HSE06 hybrid DFT gives Cu2MnZrSe4 [Fmm2] a calculated E$_{g}$ of 2.13 eV. rVV10 gives ScSbSe$_{3}$ [P2$_{1}$/m, monoclinic] (uniaxial [100] strain of +2%) a calculated E$_{g}$ of 0.67 eV. rSCAN gives LaCo2Si [R-3m] a calculated E$_{g}$ of 0.00 eV. r2SCAN meta-GGA predicts that RhLiAg$_{2}$H$_{6}$ [Fm$\bar{3}$m, cubic] has a calculated E$_{g}$ of 2.49 eV.